Simulation summary

| Crystal | Space group | System | Method | Remark | E_f [eV] |
|---|---|---|---|---|---|
| trigonal W₂SeTe₃ | #156 | neutral vacant W site (next to 3 Se and 3 Te), pure-element reservoirs, 24-atom supercell | LDA | doubtful: it includes the strain energy of another functional's geometry | 3.11 |